First-principles data

compound & system & theory & remark & impurity-induced excess boundary resistance (resistance × area) [fΩ m²] & specific resistance [fΩ m²] & average electron reflection coefficient [%] & Landauer conductance divided by cross-sectional area [×10¹⁵ S/m²] \\
\hline
H in the Σ = 5 (210) symmetric tilt boundary of fcc Cu, tilt axis [001] & interstitial, 1.17 solute atoms/nm² & LAK + Landauer transport & the same calculation in r2SCAN missed its lab check on pure metals' clean boundaries & 0.026 & 0.172 & 16.6 & 0.9633 \\